Relaxed structures from a DFT study of Hf(CH3)2(NH3)Cp2 adsorbed on Hf/N-terminated HfN(100)

They can include metastable forms and reference structures, such as a clean host or a free molecule. Learned potentials proposed many of the starting structures, and made any amorphous part.

A slab (C12H19Hf61N61), relaxed in rev-vdW-DF2 with the first 60 atoms held:
153
Lattice="13.205 0 0 -6.2141 11.6514 0 0 0 27.5" pbc="T T F"
N 0.01 0 6
Hf 8.166 0.388 6
N 3.117 0.777 6
Hf 11.273 1.165 6
N 6.224 1.554 6
Hf 1.175 1.942 6
N 9.331 2.33 6
Hf 4.282 2.719 6
N -0.767 3.107 6
Hf 7.389 3.495 6
N 2.34 3.884 6
Hf 10.496 4.272 6
N 5.447 4.661 6
Hf 0.398 5.049 6
N 8.554 5.437 6
Hf 3.505 5.826 6
N -1.544 6.214 6
Hf 6.613 6.603 6
N 1.563 6.991 6
Hf -3.485 7.379 6
N 4.671 7.768 6
Hf -0.378 8.156 6
N 7.778 8.544 6
Hf 2.729 8.933 6
N -2.32 9.321 6
Hf 5.836 9.71 6
N 0.787 10.098 6
Hf -4.262 10.486 6
N 3.894 10.875 6
Hf -1.155 11.263 6
Hf 0.01 0 8.265
N 8.166 0.388 8.265
Hf 3.117 0.777 8.265
N 11.273 1.165 8.265
Hf 6.224 1.554 8.265
N 1.175 1.942 8.265
Hf 9.331 2.33 8.265
N 4.282 2.719 8.265
Hf -0.767 3.107 8.265
N 7.389 3.495 8.265
Hf 2.34 3.884 8.265
N 10.496 4.272 8.265
Hf 5.447 4.661 8.265
N 0.398 5.049 8.265
Hf 8.554 5.437 8.265
N 3.505 5.826 8.265
Hf -1.544 6.214 8.265
N 6.613 6.603 8.265
Hf 1.563 6.991 8.265
N -3.485 7.379 8.265
Hf 4.671 7.768 8.265
N -0.378 8.156 8.265
Hf 7.778 8.544 8.265
N 2.729 8.933 8.265
Hf -2.32 9.321 8.265
N 5.836 9.71 8.265
Hf 0.787 10.098 8.265
N -4.262 10.486 8.265
Hf 3.894 10.875 8.265
N -1.155 11.263 8.265
Hf 8.171 0.387 10.535
Hf 11.282 1.151 10.539
Hf 1.165 1.928 10.533
Hf 4.281 2.72 10.531
Hf 7.397 3.504 10.539
Hf 10.488 4.277 10.539
Hf 0.396 5.047 10.533
Hf 3.502 5.828 10.533
Hf 6.627 6.617 10.523
Hf -3.502 7.379 10.531
Hf -0.376 8.155 10.53
Hf 2.732 8.939 10.534
Hf 5.854 9.718 10.489
Hf -4.283 10.483 10.52
Hf -1.15 11.265 10.529
N 3.112 0.769 10.574
N 6.228 1.56 10.567
N 9.337 2.326 10.579
N -0.773 3.102 10.578
N 2.337 3.878 10.563
N 5.451 4.672 10.566
N 8.552 5.442 10.586
N -1.549 6.217 10.573
N 1.565 6.994 10.569
N 4.679 7.772 10.577
N 7.775 8.551 10.576
N -2.328 9.322 10.58
N 0.791 10.098 10.569
N 3.897 10.874 10.595
N -6.204 11.642 10.596
N 5.81 9.703 12.631
Hf 3.126 0.786 12.717
Hf 6.225 1.553 12.719
Hf 9.327 2.331 12.726
Hf -0.766 3.112 12.728
Hf 2.34 3.887 12.716
Hf 5.436 4.652 12.708
Hf -1.539 6.212 12.719
Hf 1.562 6.988 12.722
Hf -2.306 9.324 12.719
Hf 0.788 10.103 12.722
N 11.274 1.169 12.844
Hf 8.547 5.447 12.793
N 6.612 6.609 12.769
N -3.488 7.4 12.837
Hf 4.668 7.779 12.753
N 2.721 8.927 12.841
N -4.236 10.492 12.791
Hf 3.906 10.854 12.789
N 8.172 0.388 12.872
N 1.172 1.93 12.863
N 4.28 2.72 12.862
N 7.384 3.497 12.856
N 10.495 4.276 12.866
N 0.397 5.047 12.864
N 3.508 5.826 12.864
N -0.378 8.156 12.858
Hf 7.778 8.566 12.879
N -1.154 11.265 12.86
Hf 6.99 11.639 12.886
H 5.403 7.495 14.892
H 7.299 5.53 14.974
C 7.088 9.089 15.047
H 8.747 6.666 15.065
C 6.814 10.63 15.089
C 5.722 8.457 15.388
C 5.389 10.778 15.42
C 4.744 9.559 15.483
H 11.126 0.087 15.646
C 8.047 6.022 15.629
H 3.683 9.417 15.707
H -5.675 11.242 15.669
H 7.902 8.799 15.801
H 8.614 5.244 16.166
H 4.267 5.638 16.373
H 6.448 4.242 17.135
Hf 6.846 7.401 17.076
C 4.867 5.82 17.265
H 6.857 10.24 17.404
C 6.02 5.092 17.66
H -3.914 8.888 17.826
H -3.669 7.141 17.989
N 6.433 9.548 18.037
C 8.799 7.95 18.142
H 5.446 9.813 18.112
C 4.652 6.85 18.213
H 3.85 7.586 18.18
C 6.521 5.672 18.856
H 6.877 9.643 18.952
C 5.672 6.757 19.197
H 8.662 8.026 19.238
H 7.401 5.35 19.407
H 5.79 7.407 20.061

A slab (C12H19Hf61N61), relaxed in rev-vdW-DF2 with the first 60 atoms held:
153
Lattice="13.205 0 0 -6.2141 11.6514 0 0 0 27.5" pbc="T T F"
N 0.01 0 6
Hf 8.166 0.388 6
N 3.117 0.777 6
Hf 11.273 1.165 6
N 6.224 1.554 6
Hf 1.175 1.942 6
N 9.331 2.33 6
Hf 4.282 2.719 6
N -0.767 3.107 6
Hf 7.389 3.495 6
N 2.34 3.884 6
Hf 10.496 4.272 6
N 5.447 4.661 6
Hf 0.398 5.049 6
N 8.554 5.437 6
Hf 3.505 5.826 6
N -1.544 6.214 6
Hf 6.613 6.603 6
N 1.563 6.991 6
Hf -3.485 7.379 6
N 4.671 7.768 6
Hf -0.378 8.156 6
N 7.778 8.544 6
Hf 2.729 8.933 6
N -2.32 9.321 6
Hf 5.836 9.71 6
N 0.787 10.098 6
Hf -4.262 10.486 6
N 3.894 10.875 6
Hf -1.155 11.263 6
Hf 0.01 0 8.265
N 8.166 0.388 8.265
Hf 3.117 0.777 8.265
N 11.273 1.165 8.265
Hf 6.224 1.554 8.265
N 1.175 1.942 8.265
Hf 9.331 2.33 8.265
N 4.282 2.719 8.265
Hf -0.767 3.107 8.265
N 7.389 3.495 8.265
Hf 2.34 3.884 8.265
N 10.496 4.272 8.265
Hf 5.447 4.661 8.265
N 0.398 5.049 8.265
Hf 8.554 5.437 8.265
N 3.505 5.826 8.265
Hf -1.544 6.214 8.265
N 6.613 6.603 8.265
Hf 1.563 6.991 8.265
N -3.485 7.379 8.265
Hf 4.671 7.768 8.265
N -0.378 8.156 8.265
Hf 7.778 8.544 8.265
N 2.729 8.933 8.265
Hf -2.32 9.321 8.265
N 5.836 9.71 8.265
Hf 0.787 10.098 8.265
N -4.262 10.486 8.265
Hf 3.894 10.875 8.265
N -1.155 11.263 8.265
Hf 8.163 0.387 10.531
Hf 11.27 1.169 10.529
Hf 1.178 1.945 10.531
Hf 4.286 2.722 10.537
Hf 7.385 3.499 10.534
Hf 10.495 4.269 10.533
Hf 0.401 5.05 10.529
Hf 3.522 5.837 10.538
Hf 6.604 6.621 10.489
Hf -3.5 7.393 10.522
Hf -0.386 8.162 10.539
Hf 2.74 8.924 10.533
Hf 5.837 9.689 10.519
Hf -4.262 10.468 10.531
Hf -1.162 11.254 10.542
N 3.113 0.772 10.569
N 6.222 1.553 10.572
N 9.324 2.331 10.568
N -0.764 3.108 10.562
N 2.35 3.892 10.574
N 5.451 4.667 10.595
N 8.554 5.444 10.577
N -1.552 6.217 10.567
N 1.566 6.991 10.579
N 4.678 7.771 10.596
N 7.769 8.54 10.577
N -2.326 9.317 10.587
N 0.789 10.095 10.574
N 3.897 10.87 10.575
N -6.205 11.643 10.58
N 6.62 6.578 12.63
Hf 0.006 0.018 12.719
Hf 3.12 0.782 12.718
Hf 6.222 1.55 12.724
Hf 9.335 2.333 12.721
Hf -0.768 3.11 12.717
Hf 2.338 3.88 12.723
Hf -1.537 6.201 12.708
Hf 1.56 6.994 12.728
Hf 0.782 10.098 12.723
Hf 3.886 10.882 12.717
N 7.394 3.487 12.841
Hf 5.468 4.673 12.791
Hf 8.542 5.435 12.751
N 3.502 5.828 12.841
N -3.493 7.378 12.768
Hf -2.326 9.311 12.795
N 5.831 9.737 12.791
N -4.283 10.483 12.833
N 8.163 0.387 12.86
N 11.272 1.165 12.86
N 1.178 1.943 12.86
N 4.283 2.723 12.868
N 10.494 4.276 12.868
N 0.401 5.049 12.86
Hf 4.683 7.757 12.884
N -0.379 8.149 12.86
Hf 7.755 8.547 12.879
N 2.739 8.933 12.869
N -1.16 11.262 12.866
H 8.824 6.175 14.892
C 7.23 7.857 15.046
H -2.45 8.053 14.96
C 5.69 7.58 15.089
H -3.543 9.53 15.077
C 5.544 6.155 15.423
C 7.864 6.492 15.39
C 6.764 5.513 15.488
H 4.584 5.677 15.648
C -2.91 8.809 15.628
H 6.907 4.452 15.711
H 5.076 8.296 15.668
H 7.519 8.675 15.798
H -2.11 9.348 16.161
H 10.398 4.845 16.547
H -1.189 6.971 16.94
Hf 8.906 7.627 17.082
C -2.867 5.554 17.372
H 6.071 7.696 17.425
C -2.021 6.676 17.575
H 7.427 10.096 17.785
N 6.754 7.226 18.034
H -4.03 10.32 17.965
H 6.464 6.243 18.059
C -4.85 9.595 18.118
C 9.384 5.533 18.419
H 8.591 4.798 18.539
C -2.45 7.348 18.751
H 6.669 7.626 18.97
H -2.017 8.254 19.168
H -4.941 9.475 19.215
C 9.644 6.638 19.273
H 9.083 6.907 20.166

A slab (C12H19Hf61N61, net moment 0.3 μB), relaxed in rev-vdW-DF2 with the first 60 atoms held:
153
Lattice="13.205 0 0 -6.2141 11.6514 0 0 0 27.5" pbc="T T F"
N 0.01 0 6
Hf 8.166 0.388 6
N 3.117 0.777 6
Hf 11.273 1.165 6
N 6.224 1.554 6
Hf 1.175 1.942 6
N 9.331 2.33 6
Hf 4.282 2.719 6
N -0.767 3.107 6
Hf 7.389 3.495 6
N 2.34 3.884 6
Hf 10.496 4.272 6
N 5.447 4.661 6
Hf 0.398 5.049 6
N 8.554 5.437 6
Hf 3.505 5.826 6
N -1.544 6.214 6
Hf 6.613 6.603 6
N 1.563 6.991 6
Hf -3.485 7.379 6
N 4.671 7.768 6
Hf -0.378 8.156 6
N 7.778 8.544 6
Hf 2.729 8.933 6
N -2.32 9.321 6
Hf 5.836 9.71 6
N 0.787 10.098 6
Hf -4.262 10.486 6
N 3.894 10.875 6
Hf -1.155 11.263 6
Hf 0.01 0 8.265
N 8.166 0.388 8.265
Hf 3.117 0.777 8.265
N 11.273 1.165 8.265
Hf 6.224 1.554 8.265
N 1.175 1.942 8.265
Hf 9.331 2.33 8.265
N 4.282 2.719 8.265
Hf -0.767 3.107 8.265
N 7.389 3.495 8.265
Hf 2.34 3.884 8.265
N 10.496 4.272 8.265
Hf 5.447 4.661 8.265
N 0.398 5.049 8.265
Hf 8.554 5.437 8.265
N 3.505 5.826 8.265
Hf -1.544 6.214 8.265
N 6.613 6.603 8.265
Hf 1.563 6.991 8.265
N -3.485 7.379 8.265
Hf 4.671 7.768 8.265
N -0.378 8.156 8.265
Hf 7.778 8.544 8.265
N 2.729 8.933 8.265
Hf -2.32 9.321 8.265
N 5.836 9.71 8.265
Hf 0.787 10.098 8.265
N -4.262 10.486 8.265
Hf 3.894 10.875 8.265
N -1.155 11.263 8.265
Hf 8.167 0.387 10.533
Hf 11.273 1.163 10.533
Hf 1.178 1.947 10.538
Hf 4.28 2.73 10.546
Hf 7.384 3.499 10.534
Hf 10.494 4.271 10.534
Hf 0.405 5.049 10.513
Hf 3.505 5.817 10.532
Hf 6.61 6.593 10.535
Hf -3.486 7.381 10.531
Hf -0.374 8.155 10.54
Hf 2.723 8.93 10.538
Hf 5.835 9.713 10.528
Hf -4.263 10.488 10.531
Hf -1.154 11.261 10.53
N 0.013 0.004 10.571
N 3.12 0.781 10.58
N 6.222 1.555 10.574
N 9.329 2.331 10.575
N -0.767 3.109 10.569
N 2.342 3.886 10.554
N 5.445 4.662 10.571
N 8.555 5.437 10.571
N -1.542 6.213 10.568
N 1.568 6.987 10.578
N 4.667 7.763 10.569
N 7.775 8.542 10.571
N -2.319 9.321 10.571
N 0.785 10.097 10.573
N 3.893 10.872 10.567
Hf 3.116 0.774 12.731
Hf 6.228 1.549 12.724
Hf 9.334 2.328 12.727
Hf -0.766 3.112 12.723
Hf 2.314 3.889 12.744
Hf 8.556 5.439 12.723
Hf -1.543 6.214 12.718
Hf 4.674 7.783 12.711
Hf 7.781 8.547 12.723
Hf -2.322 9.32 12.726
Hf 0.79 10.093 12.729
Hf 3.893 10.877 12.725
Hf -6.208 11.65 12.726
Hf 5.449 4.664 12.776
N 0.383 5.05 12.759
N 3.518 5.828 12.782
N 6.615 6.61 12.844
Hf 1.552 6.971 12.764
N 8.166 0.387 12.859
N 11.272 1.165 12.863
N 1.171 1.94 12.855
N 4.28 2.71 12.851
N 7.392 3.494 12.852
N 10.498 4.274 12.862
N -3.487 7.38 12.861
N -0.382 8.155 12.863
N 2.731 8.93 12.867
N 5.836 9.711 12.857
N -4.262 10.485 12.856
N -1.156 11.262 12.853
H 5.069 3.798 14.944
H 2.952 3.781 15.085
H 4.96 5.626 15.118
H 2.919 6.542 15.303
C 2.117 4.418 15.43
C 2.073 5.868 15.446
C 5.202 4.67 15.623
C 0.792 3.954 15.723
C 0.752 6.249 15.75
H 0.498 2.906 15.794
H 6.258 4.702 15.937
C -0.032 5.072 15.924
H 0.402 7.274 15.884
H -1.095 5.044 16.164
H 3.151 1.406 16.373
H 5.753 2.038 16.66
C 3.601 1.885 17.244
C 4.971 2.216 17.395
Hf 3.71 4.378 17.356
H 1.02 5.331 17.887
H 4.487 6.978 17.911
C 2.913 2.295 18.421
C 4.766 6.04 18.439
H 5.865 5.979 18.382
N 1.878 5.359 18.465
H 1.85 2.166 18.612
C 5.141 2.838 18.659
H 2.074 6.343 18.671
H 6.073 3.226 19.061
C 3.87 2.886 19.301
H 1.678 4.899 19.357
H 4.505 6.186 19.504
H 3.674 3.295 20.29

A slab (C12H19Hf61N61), relaxed in rev-vdW-DF2 with the first 60 atoms held:
153
Lattice="13.205 0 0 -6.2141 11.6514 0 0 0 27.5" pbc="T T F"
N 0.01 0 6
Hf 8.166 0.388 6
N 3.117 0.777 6
Hf 11.273 1.165 6
N 6.224 1.554 6
Hf 1.175 1.942 6
N 9.331 2.33 6
Hf 4.282 2.719 6
N -0.767 3.107 6
Hf 7.389 3.495 6
N 2.34 3.884 6
Hf 10.496 4.272 6
N 5.447 4.661 6
Hf 0.398 5.049 6
N 8.554 5.437 6
Hf 3.505 5.826 6
N -1.544 6.214 6
Hf 6.613 6.603 6
N 1.563 6.991 6
Hf -3.485 7.379 6
N 4.671 7.768 6
Hf -0.378 8.156 6
N 7.778 8.544 6
Hf 2.729 8.933 6
N -2.32 9.321 6
Hf 5.836 9.71 6
N 0.787 10.098 6
Hf -4.262 10.486 6
N 3.894 10.875 6
Hf -1.155 11.263 6
Hf 0.01 0 8.265
N 8.166 0.388 8.265
Hf 3.117 0.777 8.265
N 11.273 1.165 8.265
Hf 6.224 1.554 8.265
N 1.175 1.942 8.265
Hf 9.331 2.33 8.265
N 4.282 2.719 8.265
Hf -0.767 3.107 8.265
N 7.389 3.495 8.265
Hf 2.34 3.884 8.265
N 10.496 4.272 8.265
Hf 5.447 4.661 8.265
N 0.398 5.049 8.265
Hf 8.554 5.437 8.265
N 3.505 5.826 8.265
Hf -1.544 6.214 8.265
N 6.613 6.603 8.265
Hf 1.563 6.991 8.265
N -3.485 7.379 8.265
Hf 4.671 7.768 8.265
N -0.378 8.156 8.265
Hf 7.778 8.544 8.265
N 2.729 8.933 8.265
Hf -2.32 9.321 8.265
N 5.836 9.71 8.265
Hf 0.787 10.098 8.265
N -4.262 10.486 8.265
Hf 3.894 10.875 8.265
N -1.155 11.263 8.265
Hf 8.17 0.387 10.535
Hf 11.282 1.151 10.539
Hf 1.165 1.928 10.533
Hf 4.281 2.72 10.531
Hf 7.397 3.504 10.539
Hf 10.488 4.277 10.539
Hf 0.396 5.047 10.533
Hf 3.502 5.828 10.533
Hf 6.627 6.617 10.523
Hf -3.502 7.379 10.531
Hf -0.376 8.155 10.53
Hf 2.732 8.939 10.534
Hf 5.854 9.718 10.489
Hf -4.283 10.483 10.52
Hf -1.15 11.265 10.529
N 3.112 0.769 10.574
N 6.228 1.56 10.567
N 9.337 2.326 10.578
N -0.772 3.102 10.578
N 2.337 3.877 10.564
N 5.451 4.673 10.566
N 8.552 5.442 10.587
N -1.548 6.217 10.573
N 1.565 6.993 10.569
N 4.678 7.772 10.578
N 7.775 8.551 10.576
N -2.328 9.322 10.58
N 0.791 10.098 10.569
N 3.898 10.874 10.595
N -6.204 11.642 10.596
N 5.809 9.702 12.632
Hf 3.127 0.786 12.717
Hf 6.225 1.553 12.719
Hf 9.327 2.331 12.726
Hf -0.766 3.112 12.728
Hf 2.34 3.887 12.717
Hf 5.435 4.651 12.708
Hf -1.539 6.212 12.72
Hf 1.562 6.988 12.722
Hf -2.306 9.324 12.719
Hf 0.788 10.103 12.722
N 11.274 1.169 12.844
Hf 8.547 5.447 12.793
N 6.612 6.609 12.768
N -3.488 7.4 12.837
Hf 4.669 7.779 12.754
N 2.722 8.927 12.841
N -4.236 10.492 12.791
Hf 3.906 10.854 12.788
N 8.172 0.388 12.871
N 1.172 1.93 12.863
N 4.28 2.721 12.862
N 7.384 3.497 12.856
N 10.495 4.276 12.867
N 0.397 5.047 12.865
N 3.508 5.826 12.863
N -0.378 8.156 12.858
Hf 7.779 8.566 12.878
N -1.154 11.265 12.86
Hf 6.99 11.639 12.888
H 5.415 7.492 14.894
H 7.291 5.592 14.955
C 7.092 9.091 15.046
H 8.784 6.66 15.09
C 6.812 10.633 15.088
C 5.73 8.453 15.391
C 5.387 10.772 15.427
C 4.749 9.55 15.491
C 8.051 6.033 15.631
H 11.12 0.079 15.651
H 3.688 9.404 15.713
H -5.68 11.244 15.675
H 7.913 8.806 15.794
H 8.575 5.219 16.159
H 4.036 6.022 16.623
H 6.131 4.338 16.889
Hf 6.874 7.424 17.085
C 4.778 6.042 17.42
H 7.03 10.25 17.494
C 5.883 5.16 17.557
H -3.849 8.901 17.753
H 5.501 9.905 17.949
H -3.643 7.155 17.968
N 6.47 9.577 18.031
C 8.846 7.986 18.109
C 4.825 6.965 18.494
C 6.609 5.536 18.718
H 4.117 7.774 18.665
H 6.765 9.635 19.008
H 7.519 5.068 19.087
H 8.733 8.101 19.204
C 5.953 6.65 19.297
H 6.271 7.178 20.194

A slab (C12H19Hf61N61), relaxed in rev-vdW-DF2 with the first 60 atoms held:
153
Lattice="13.205 0 0 -6.2141 11.6514 0 0 0 27.5" pbc="T T F"
N 0.01 0 6
Hf 8.166 0.388 6
N 3.117 0.777 6
Hf 11.273 1.165 6
N 6.224 1.554 6
Hf 1.175 1.942 6
N 9.331 2.33 6
Hf 4.282 2.719 6
N -0.767 3.107 6
Hf 7.389 3.495 6
N 2.34 3.884 6
Hf 10.496 4.272 6
N 5.447 4.661 6
Hf 0.398 5.049 6
N 8.554 5.437 6
Hf 3.505 5.826 6
N -1.544 6.214 6
Hf 6.613 6.603 6
N 1.563 6.991 6
Hf -3.485 7.379 6
N 4.671 7.768 6
Hf -0.378 8.156 6
N 7.778 8.544 6
Hf 2.729 8.933 6
N -2.32 9.321 6
Hf 5.836 9.71 6
N 0.787 10.098 6
Hf -4.262 10.486 6
N 3.894 10.875 6
Hf -1.155 11.263 6
Hf 0.01 0 8.265
N 8.166 0.388 8.265
Hf 3.117 0.777 8.265
N 11.273 1.165 8.265
Hf 6.224 1.554 8.265
N 1.175 1.942 8.265
Hf 9.331 2.33 8.265
N 4.282 2.719 8.265
Hf -0.767 3.107 8.265
N 7.389 3.495 8.265
Hf 2.34 3.884 8.265
N 10.496 4.272 8.265
Hf 5.447 4.661 8.265
N 0.398 5.049 8.265
Hf 8.554 5.437 8.265
N 3.505 5.826 8.265
Hf -1.544 6.214 8.265
N 6.613 6.603 8.265
Hf 1.563 6.991 8.265
N -3.485 7.379 8.265
Hf 4.671 7.768 8.265
N -0.378 8.156 8.265
Hf 7.778 8.544 8.265
N 2.729 8.933 8.265
Hf -2.32 9.321 8.265
N 5.836 9.71 8.265
Hf 0.787 10.098 8.265
N -4.262 10.486 8.265
Hf 3.894 10.875 8.265
N -1.155 11.263 8.265
Hf 8.157 0.397 10.531
Hf 11.28 1.161 10.53
Hf 1.181 1.923 10.52
Hf 4.275 2.707 10.495
Hf 7.381 3.5 10.536
Hf 10.484 4.276 10.531
Hf 0.411 5.045 10.531
Hf 3.514 5.821 10.536
Hf 6.619 6.614 10.495
Hf -3.491 7.398 10.52
Hf -0.385 8.16 10.53
Hf 2.738 8.924 10.531
Hf 5.855 9.713 10.52
Hf -1.174 11.26 10.52
N 0.005 0.003 10.581
N 3.111 0.767 10.575
N 6.215 1.549 10.613
N 9.327 2.333 10.583
N -0.762 3.106 10.569
N 2.341 3.874 10.613
N 5.447 4.66 10.588
N 8.554 5.447 10.613
N -1.548 6.216 10.569
N 1.568 6.988 10.583
N 4.679 7.772 10.613
N 7.784 8.555 10.575
N -2.315 9.318 10.581
N 0.784 10.101 10.569
Hf -4.262 10.486 10.618
N 3.897 10.872 10.569
N 1.138 1.948 12.745
Hf 9.317 2.339 12.729
N 4.302 2.75 12.651
Hf -0.779 3.129 12.701
Hf -1.531 6.193 12.702
N 6.594 6.57 12.652
Hf 1.578 6.982 12.729
N -3.45 7.373 12.747
N 5.813 9.739 12.746
Hf 0.812 10.097 12.702
Hf 3.869 10.876 12.702
N -1.132 11.234 12.746
N 11.244 1.182 12.822
Hf 6.179 1.567 12.817
N 7.384 3.498 12.838
Hf 2.374 3.85 12.818
Hf 5.447 4.661 12.768
Hf 8.521 5.469 12.815
N 3.51 5.823 12.838
Hf 4.715 7.753 12.816
N -0.35 8.138 12.822
N -4.262 10.486 12.793
Hf 0.001 0.007 12.869
N 8.15 0.393 12.877
Hf 3.15 0.833 12.884
N 10.485 4.284 12.878
N 0.41 5.037 12.877
Hf 7.744 8.489 12.883
N 2.745 8.928 12.877
Hf -2.31 9.316 12.87
H 12.319 0.585 14.924
H -1.383 8.802 14.922
Hf -4.262 10.486 14.94
C 3.286 1.067 15.218
C 4.772 1.274 15.23
C 2.773 2.477 15.223
C 8.115 6.852 15.237
C 6.114 8.049 15.227
C 7.599 8.259 15.22
C 13.159 0.029 15.406
H 5.465 0.456 15.444
H 1.725 2.705 15.437
H 9.164 6.624 15.445
H 5.419 8.866 15.435
C -2.268 9.284 15.405
C 5.058 2.642 15.475
C 3.846 3.371 15.472
C 7.044 5.955 15.479
C 5.83 6.681 15.474
H 6.047 3.046 15.692
H 3.739 4.435 15.687
H 7.152 4.892 15.694
H 4.841 6.275 15.688
H -2.67 8.467 16.037
H 6.411 10.941 16.037
H 2.93 0.486 16.118
H 0.384 0.793 16.084
H 7.946 8.852 16.117
H -1.794 10.022 16.083
N -4.274 10.45 17.488
H -5.226 10.582 17.849
H -3.937 9.556 17.86
H -3.696 11.179 17.924
